Formula, Space group, System, Functional, Remark, A_iso(¹¹⁵In) [MHz], ¹¹⁵In dipolar hyperfine coupling T (A∥ = A_iso + 2T) [MHz]
bixbyite In₂O₃, #206, "magnesium–magnesium defect pair (Mg_In–Mg_In), charge -1, spin 1/2, on the In site with 6 O at a mean 2.18 Å and the In site with 6 O at a mean 2.19 Å, about C1 symmetry, nucleus: In with 6 O at 2.14 to 2.24 Å, 4.69 Å from the atom with the most spin", DD-PBE0 on HSE06 geometries, this charge is never the stable one; the isotropic part lacks core polarization, -36.3, 2.30
cubic InP, #216, "nitrogen–phosphorus defect pair (N_P–P_In), charge +1, spin 1/2, about C3v symmetry, nucleus: In with 1 N at 2.21 Å and 3 P at 2.56 to 2.58 Å, 2.21 Å from the atom with the most spin, mean of 3 alike", DD-PBE0 on HSE06 geometries, this charge is never the stable one; the isotropic part lacks core polarization, -144, -2.79
InGaZnO4, P2/m, "N on O's site next to a vacancy of In, Ga and Zn ordered in rows, charge +1, spin 1/2, on the In site with 6 O at a mean 2.19 Å and the O site with 1 Ga and 3 In at a mean 2.15 Å, about C1 symmetry, nucleus: In with 6 O at 2.08 to 2.44 Å, 3.32 Å from the atom with the most spin", DD-PBE0 on HSE06 geometries, the isotropic part lacks core polarization, 87.2, 5.79
diamond cubic Si, Fd-3m, "Au on Si's site next to In on Si's site, charge -1, spin 1/2, about Cs symmetry, nucleus: In with 3 Si at 2.53 to 2.54 Å and 1 Au at 2.74 Å, part of the defect, 3.84 Å from the atom with the most spin", HSE06, the isotropic part lacks core polarization, -53.3, 5.23
wurtzite GaN, -, "indium–manganese defect pair (In_Ga–Mn_Ga), charge 0, spin 2, about Cs symmetry, nucleus: In with 4 N at 2.10 to 2.14 Å, part of the defect, 3.18 Å from the atom with the most spin", PBEsol on HSE06 geometries, the isotropic part lacks core polarization, 23.5, 0.87
wurtzite ZnO, -, "copper–indium defect pair (Cu_Zn–In_Zn), charge +1, spin 1/2, about C1 symmetry, nucleus: In with 4 O at 2.03 to 2.06 Å, part of the defect, 3.39 Å from the atom with the most spin", DD-PBE0 on HSE06 geometries, "rough, as it's sensitive to the k-mesh; the isotropic part lacks core polarization", -1.60, 0.40
monoclinic HfO2, P21/c, "In on Hf's site next to interstitial Li, charge +1, spin 1/2, about C1 symmetry, nucleus: In with 7 O at 2.11 to 2.46 Å and 1 Li at 2.36 Å, part of the defect, 4.44 Å from the atom with the most spin", DD-PBE0 on HSE06 geometries, the isotropic part lacks core polarization, -133, 6.47